Relaxed structures from a DFT study of these cases:
- the reaction Sc(Me2amd)2* + H(Me2amd)(g) → Sc(Me2amd)3* + H* (on O) (Me2amd = N,N'-dimethylacetamidinate) at a top Sc atom (originally bonded to 5 O) on bare bixbyite Sc2O3(111)
- the reaction Sc(Me2amd)3* + 3 H* (on O) → Sc vacancy holding 3 H + Sc(Me2amd)3(g) (Me2amd = N,N'-dimethylacetamidinate) at a top Sc atom (originally bonded to 5 O) on bare bixbyite Sc2O3(111)
- the reaction Sc* + 3 H(Me2amd)(g) → Sc vacancy holding 3 H + Sc(Me2amd)3(g) (Me2amd = N,N'-dimethylacetamidinate) at a top Sc atom (originally bonded to 5 O) on bare bixbyite Sc2O3(111)
- the etch reaction 1/2 Sc2O3(s) + 3 H(Me2amd)(g) → Sc(Me2amd)3(g) + 1.5 H2O(g) (Me2amd = N,N'-dimethylacetamidinate) of bulk Sc2O3 (Ia-3)
- a top Sc atom (originally bonded to 5 O) carrying 2 Me2amd (the surface has 2 H on its O atoms; Me2amd = N,N'-dimethylacetamidinate) on bare bixbyite Sc2O3(111)
- a top Sc atom (originally bonded to 5 O) carrying 3 Me2amd (the surface has 3 H on its O atoms; Me2amd = N,N'-dimethylacetamidinate) on bare bixbyite Sc2O3(111)

They can include metastable forms and reference structures, such as a clean host or a free molecule. Learned potentials proposed many of the starting structures, and made any amorphous part.

A slab (C12H30N6O72Sc48), relaxed in r2SCAN+rVV10 with the first 34 atoms held:
168
Lattice="13.8763 0 0 6.9381 12.0172 0 0 0 27.5" pbc="T T F"
O 6.898 2.085 6
O 8.621 4.931 6
O 5.295 5.001 6
O 10.243 1.831 6.31
O 3.403 2.231 6.31
O 7.169 7.955 6.31
O 14.059 1.939 6.417
O 8.526 10.889 6.417
O 19.044 11.206 6.417
O 15.714 4.765 6.463
O 10.146 8.044 6.463
O 15.769 11.226 6.463
Sc 6.938 4.006 6.726
Sc 1.949 0.896 6.787
Sc 12.126 1.24 6.786
Sc 6.74 9.881 6.786
Sc 5.207 1.409 6.898
Sc 10.053 3.804 6.898
Sc 5.555 6.804 6.898
Sc 8.414 1.132 7.011
Sc 13.979 3.92 7.026
Sc 3.711 4.165 7.011
Sc 8.689 6.721 7.011
Sc 10.282 9.968 7.026
Sc 17.368 10.146 7.026
O 13.538 6.071 7.293
Sc 15.597 6.64 7.262
Sc 11.828 7.207 7.261
O 15.726 8.689 7.293
O 12.365 9.275 7.293
Sc 14.204 10.188 7.261
O 12.027 3.328 7.557
O 18.856 8.752 7.557
O 10.745 11.954 7.557
O 10.514 5.675 7.729
O 3.705 6.264 7.736
O 6.603 0.085 7.753
O 5.374 3.088 7.993
O 8.52 3.11 7.995
O 6.916 5.821 7.992
O 12.237 0.854 8.802
O 1.595 1.022 8.795
O 7.001 10.142 8.776
O 14.219 3.93 9.041
O 10.18 9.758 9.035
O 17.275 10.34 9.046
O 8.827 0.718 9.193
O 3.146 4.031 9.2
O 8.849 7.271 9.187
O 15.402 6.792 9.28
O 12.03 7.308 9.276
O 14.17 9.972 9.273
Sc 12.393 2.878 9.592
Sc 13.544 5.867 9.57
Sc 15.879 8.841 9.632
Sc 19.079 9.218 9.553
Sc 12.178 9.368 9.571
Sc 10.168 11.862 9.574
Sc 0.055 0.033 9.804
Sc 6.967 -0.001 9.798
Sc 10.397 6.007 9.769
Sc 17.325 6.008 9.763
Sc 4.94 3.236 9.945
Sc 10.627 0.15 10.016
Sc 1.756 2.742 10.031
Sc 8.64 2.659 9.95
Sc 7.256 6.149 9.95
Sc 8.41 9.129 10.015
O 6.647 2.048 10.297
O 8.785 4.716 10.282
O 5.37 5.276 10.279
O 11.973 4.746 10.365
O 17.629 8 10.368
O 11.987 11.315 10.367
O 3.613 1.712 10.488
O 10.632 2.261 10.545
O 6.626 8.059 10.529
O 8.578 11.094 10.743
O 13.799 1.886 10.806
O 19.303 10.971 10.805
O 13.884 6.228 11.531
O 12.326 8.947 11.553
O 15.415 9.036 11.61
H 19.535 10.75 11.732
O 17.103 5.787 11.841
O 10.3 6.355 11.813
O 10.016 0.062 11.897
O 14.171 11.906 11.884
O 1.986 3.328 12.032
O 8.816 8.713 12.026
O 7.226 5.889 12.23
Sc 6.612 1.85 12.313
O 8.432 2.755 12.273
O 5.132 3.391 12.273
Sc 8.983 4.808 12.3
Sc 5.194 5.428 12.289
Sc 3.466 1.919 12.499
Sc 12.098 5.282 12.522
Sc 16.994 7.836 12.471
Sc 12.315 10.961 12.451
Sc 10.412 1.998 12.56
Sc 7.005 7.965 12.643
Sc 10.772 8.239 12.636
O 1.867 0.789 12.685
Sc 15.232 5.218 12.653
Sc 13.869 7.967 12.718
Sc 15.763 10.814 12.828
Sc 14.211 2.168 12.915
Sc 8.669 10.817 12.915
O 5.039 0.823 13.125
O 10.642 3.967 13.09
O 5.063 7.47 13.111
O 13.632 4.124 13.223
O 6.625 9.971 13.158
O 10.608 10.203 13.236
O 12.269 1.424 13.312
O 12.2 7.112 13.541
O 17.163 9.552 13.538
O 15.445 7.007 13.557
O 13.829 9.948 13.739
H 12.211 0.582 13.79
H 9.297 6.653 13.993
Sc 18.93 9.597 14.293
H 7.181 0.473 14.495
N 9.241 0.156 14.667
H 13.67 9.879 14.684
N 7.542 7.398 14.831
H 8.069 1.949 14.924
C 8.711 6.547 14.913
H 8.479 5.471 15.013
C 8.025 0.858 15.075
N 14.906 1.811 15.066
N 8.537 11.552 15.052
H 8.752 9.496 15.29
H 14.018 3.66 15.418
N 18.304 11.464 15.364
C 10.293 0.237 15.491
C 1.564 0.723 15.645
H 9.402 6.798 15.725
C 8.989 10.415 15.836
C 14.678 2.965 15.936
C 6.79 7.52 15.92
N 5.759 8.365 15.93
H 10.073 10.409 16.013
H 7.759 0.689 16.124
H 12.938 0.64 16.182
H 15.598 3.516 16.188
H 20.169 10.936 16.151
C 19.391 11.685 16.318
H 9.525 2.022 16.469
C 10.309 1.281 16.586
H 11.267 1.8 16.586
H 8.479 10.326 16.806
H 14.2 2.698 16.888
H 18.002 9.175 16.933
C 2.099 0.841 17.059
H 7.863 5.997 17.056
C 4.904 8.425 17.102
H 2.912 0.139 17.232
C 7.072 6.73 17.176
H 2.457 1.845 17.271
H 4.389 7.478 17.307
H 19.068 11.591 17.361
H 6.169 6.211 17.502
H 10.196 0.817 17.57
H 1.315 0.616 17.79
H 7.353 7.405 17.988
H 5.438 8.72 18.014

A slab (C12H30N6O72Sc48), relaxed in r2SCAN+rVV10 with the first 34 atoms held:
168
Lattice="13.8763 0 0 6.9381 12.0172 0 0 0 27.5" pbc="T T F"
O 6.898 2.085 6
O 8.621 4.931 6
O 5.295 5.001 6
O 10.243 1.831 6.31
O 3.403 2.231 6.31
O 7.169 7.955 6.31
O 14.059 1.939 6.417
O 8.526 10.889 6.417
O 19.044 11.206 6.417
O 15.714 4.765 6.463
O 10.146 8.044 6.463
O 15.769 11.226 6.463
Sc 6.938 4.006 6.726
Sc 1.949 0.896 6.787
Sc 12.126 1.24 6.786
Sc 6.74 9.881 6.786
Sc 5.207 1.409 6.898
Sc 10.053 3.804 6.898
Sc 5.555 6.804 6.898
Sc 8.414 1.132 7.011
Sc 13.979 3.92 7.026
Sc 3.711 4.165 7.011
Sc 8.689 6.721 7.011
Sc 10.282 9.968 7.026
Sc 17.368 10.146 7.026
O 13.538 6.071 7.293
Sc 15.597 6.64 7.262
Sc 11.828 7.207 7.261
O 15.726 8.689 7.293
O 12.365 9.275 7.293
Sc 14.204 10.188 7.261
O 12.027 3.328 7.557
O 18.856 8.752 7.557
O 10.745 11.954 7.557
O 10.513 5.677 7.734
O 3.702 6.26 7.733
O 6.604 0.079 7.755
O 5.376 3.081 7.993
O 8.517 3.112 7.99
O 6.926 5.824 7.989
O 12.224 0.884 8.79
O 1.591 0.998 8.782
O 7.047 10.123 8.784
O 14.213 3.935 9.034
O 17.239 10.336 9.047
O 10.167 9.759 9.051
O 8.831 0.717 9.196
O 3.15 4.014 9.181
O 8.854 7.282 9.214
O 15.404 6.791 9.286
O 12.037 7.304 9.277
O 14.172 9.955 9.282
Sc 12.379 2.884 9.564
Sc 13.551 5.869 9.577
Sc 19.076 9.276 9.59
Sc 12.18 9.365 9.571
Sc 10.156 11.845 9.568
Sc 15.889 8.84 9.659
Sc 10.402 6.009 9.771
Sc 17.332 6.014 9.762
Sc 6.928 11.986 9.802
Sc 13.928 12.001 9.797
Sc 8.629 2.653 9.939
Sc 4.923 3.201 9.938
Sc 7.253 6.149 9.948
Sc 10.661 0.116 10.048
Sc 1.764 2.728 9.964
Sc 8.41 9.123 10.061
O 6.631 2.024 10.292
O 8.801 4.723 10.269
O 5.375 5.228 10.253
O 11.985 4.747 10.383
O 17.64 7.999 10.387
O 11.993 11.305 10.36
O 3.568 1.668 10.513
O 10.626 2.275 10.526
O 6.625 8.058 10.543
O 19.279 11.001 10.739
O 13.824 1.883 10.766
O 8.58 11.145 10.831
O 13.897 6.208 11.557
O 12.34 8.928 11.555
O 15.465 9.054 11.665
O 17.072 5.75 11.803
O 10.317 6.364 11.821
O 14.182 11.891 11.896
O 9.974 0.12 11.95
O 1.96 3.285 11.987
O 8.776 8.712 12.098
H 6.001 10.381 12.101
O 8.409 2.788 12.237
O 7.235 5.868 12.202
Sc 6.597 1.814 12.303
O 5.074 3.31 12.274
Sc 8.984 4.825 12.286
Sc 5.18 5.351 12.256
Sc 12.35 10.94 12.43
Sc 3.442 1.879 12.514
Sc 10.39 2.051 12.519
Sc 12.11 5.288 12.543
Sc 17.088 7.859 12.517
H 12.252 0.443 12.613
Sc 10.777 8.233 12.642
Sc 14.156 2.203 12.734
Sc 15.263 5.219 12.657
Sc 6.912 7.907 12.655
Sc 13.903 7.964 12.728
O 6.468 10.04 12.932
Sc 8.683 10.769 12.948
Sc 15.813 10.795 12.886
O 12.272 1.315 13.037
O 5.061 7.214 13.032
O 5.012 0.784 13.102
O 10.649 3.981 13.11
O 1.782 0.852 13.154
O 10.609 10.222 13.201
O 13.659 4.091 13.278
O 12.214 7.114 13.549
O 17.41 9.668 13.501
O 15.499 7.015 13.565
O 13.838 9.912 13.744
H 9.336 6.661 14.141
H 7.962 1.6 14.176
Sc 19.003 10.111 14.583
H 13.686 9.886 14.692
N 7.503 7.423 14.789
H 6.857 0.421 14.931
N 15.9 11.951 14.903
C 7.853 0.879 14.997
H 8.336 5.459 14.965
C 8.624 6.525 14.963
N 8.287 10.485 15.171
H 9.659 8.936 15.375
N 20.283 11.794 15.391
H 11.779 1.143 15.527
H 13.36 1.896 15.633
N 5.522 8.25 15.635
C 6.542 7.391 15.697
H 4.008 6.767 15.819
C 7.625 11.455 15.803
C 12.781 1.007 15.924
H 7.876 1.501 15.895
H 9.2 6.694 15.88
H 17.322 8.425 15.86
C 9.382 9.852 15.893
H 10.289 10.467 15.939
N 17.58 10.914 16.139
C 16.425 11.556 16.074
C 18.129 7.769 16.189
H 6.296 5.356 16.363
H 1.305 1.245 16.762
C 6.567 6.334 16.777
H 9.096 9.567 16.913
C 1.306 0.173 16.971
H 12.719 1.013 17.02
H 7.57 6.234 17.19
H 9.266 11.88 17.161
H 14.609 11.906 17.207
H 18.106 7.748 17.284
H 19.142 10.258 17.353
C 15.683 11.854 17.365
C 18.129 10.651 17.463
H 5.88 6.557 17.587
H 9.064 0.79 17.799
H 0.719 0.032 17.882
H 17.559 9.904 18.028
H 15.879 11.085 18.107
H 18.197 11.553 18.08
